## zinc indium selenide (space group No. 164), temperature: 300
HSE06+D3 results
largest principal value of the lattice thermal conductivity tensor at 300 K (HSE06, phonon BTE): 4.98 W m⁻¹ K⁻¹
isotopically pure mean κ_L at 300 K (HSE06, BTE): 3.69 W m⁻¹ K⁻¹
Γ_4ph/Γ_total of heat-carrying modes (300 K, BTE, HSE06): 11.6 %
cutoff MFP giving half of the total lattice thermal conductivity at 300 K by the BTE with the HSE06 hybrid functional: 35.4 nm
κ_lat (a axis, 300 K, HSE06 BTE): 4.98 W m⁻¹ K⁻¹
phononic thermal conductivity κ_ph parallel to the crystallographic b axis at 300 K from the BTE at the HSE06 level: 4.98 W m⁻¹ K⁻¹

## LiTi4N5 (space group No. 12)
r²SCAN results
electrical resistivity due to phonon scattering at 300 K in the direction of highest conductivity (r²SCAN plus any spin-orbit coupling correction): 28.96 uOhm cm
density × phonon-limited electrical resistivity at 300 K: 151.7 μΩ cm g/cm³

## pseudowollastonite-type strontium germanate (space group No. 15), gap: G0W0
the Bethe-Salpeter equation (on r²SCAN's bands) results
BSE-calculated electron–hole binding energy of the lowest-lying spin-singlet exciton: 0.848 eV
energy offset ΔE of the lowest optically bright exciton from the lowest singlet state: 215 meV
energy of the first non-dark singlet exciton relative to the lowest singlet: 59 meV
total oscillator strength of the first bright excitonic transition: 0.25 per nm³
oscillator strength of the first bright exciton along its strongest polarization direction: 0.8 per nm³
exciton singlet–triplet splitting: 261.3 meV

## BaPr3Ni2O8 (space group No. 38)
r²SCAN+U results
min ω_opt(Γ): -104 cm-1